DFT results

ZnAl10O16 (R3m) was studied in r²SCAN0, where its optical permittivity ε_opt equals 2.88, its lowest optical phonon frequency at Γ equals 142 cm^-1 and its maximum zone-center phonon frequency with LO-TO splitting equals 956 cm^-1.
Within DFT-r2SCAN, Sr₄Nb₂O₉ (P-3c1) is found to have an optical permittivity ε_opt of 3.72, a lowest optical phonon frequency at Γ of 57 cm^-1 and a maximum zone-center phonon frequency with LO-TO splitting of 743 cm^-1.
Within DFT-r2SCAN, SrMgF₄ (strontium magnesium tetrafluoride) (Cmc2₁) is found to have an optical permittivity ε_opt of 2.11.
Within DFT-r2SCAN, NaAg₃O₂ (Ibam) is found to have an optical permittivity ε_opt of 6.05, a lowest optical phonon frequency at Γ of 23 cm^-1 and a maximum zone-center phonon frequency with LO-TO splitting of 543 cm^-1.